Calculations on Sc3Ni8Bi (space group P3m1, no. 156) with r2SCAN meta-GGA yield a volume of 13.8 Å3/atom.